Simulation summary

According to hybrid DFT (HSE06), the nitrogen-copper pair (N_{O}–Cu_{i}) in α-quartz SiO2 (charge +2, spin 1, about C1 symmetry, nucleus: O with 2 Si at 1.63 to 1.67 Å, 3.46 Å from the atom with the most spin) has an isotropic ¹⁷O hyperfine coupling a of -9.30 MHz, an axial ¹⁷O hyperfine coupling b (A∥ = a + 2b) of -2.27 MHz, a net spin on the atom (in its Voronoi cell) of 0.021 electrons, a net s spin on the atom (in its PAW sphere) of 0.002 electrons and a net p spin on the atom (in its PAW sphere) of 0.019 electrons. At the PBEsol on HSE06 geometries level, an interstitial titanium atom (Ti_{i}) in m-HfO2 (charge +1, spin 1/2, about Ci symmetry, nucleus: O with 1 Ti at 2.02 Å and 3 Hf at 2.15 to 2.17 Å, 2.02 Å from the atom with the most spin, mean of 2 alike) shows an isotropic ¹⁷O hyperfine coupling a of 1.94 MHz, an axial ¹⁷O hyperfine coupling b (A∥ = a + 2b) of -3.90 MHz, a quadrupole coupling eQVzz/h of ¹⁷O of 1.01 MHz and a net spin on the atom (in its Voronoi cell) of 0.037 electrons.